DFT results

compound  symmetry  case  functional  result
MoNi$_{4}$Pd  F$\bar{4}$3m  -  PET-OMat-S (machine-learned potential)  enthalpy of formation -0.06 eV atom⁻¹
HfMoSi2C4  P3m1  -1% biaxial strain in the (0001) plane  r2SCAN meta-GGA  cell parameter a 3.192 Å; unit-cell edge length c 11.02 Å; ρ 6.465 g/cm³; mean nearest-neighbour (NN) spacing 1.939 Å; minimum distance from Si to its nearest neighbors 1.845 Å; longest Si bond length in the first coordination shell 1.941 Å